Calculated properties

| compound | symmetry | case | theory | remark | result |
|---|---|---|---|---|---|
| NaSrRhF₆ | P312, trigonal | neutral Cu interstitial, cell size N_atoms = 27 | r²SCAN+D3(BJ) | - | net spin moment of the cell 1 μB; largest spin moment on one atom 0.475 μB |
| tetragonal YPd$_5$Si | P4/mmm, no. 123 | Au on the Pd site (12-fold site), substituted fraction x = 1/20 | HSE06 | - | substitution energy 0.68 eV |
| orthorhombic TaWMo$_2$Se$_8$ | Imm2, no. 44 | Ga on the Mo site, substituted fraction x = 1/4 | rVV10 | doubtful: the cells may differ in a second way, such as a distortion that only some of them made, so their differences needn't come from the stated change | density of states within about 0.4 eV of the Fermi level 0.517 states/eV per atom |
| Al5As2Sb3 | Cm | neutral Al vacancy (site 5 of 5), 70-atom cell, from the pure elements | r2SCAN | - | defect formation energy 3.35 eV |
| tetragonal InGa$_3$(100) | I4/mmm, no. 139 | thickness t = 8.1 Å | HSE06 | doubtful | density of states within about 0.2 eV of the Fermi level 0.288 states/eV per atom |
| HfNAt | Pmmn | sheet, 2 layers | rVV10 | - | calculated band gap 1.20 eV |
| BaCaCdPAs | Cmc21 | (100) surface, 8.7 Å film | HSE06 | - | calculated smallest direct gap 1.337 eV |
| monoclinic GeSiC$_3$ | Cm, no. 8 | Sn on the C site (site 6 of 6), substituted fraction x = 1/18 | r2SCAN | - | density of states within about 0.4 eV of the Fermi level 0.097 states/eV per atom |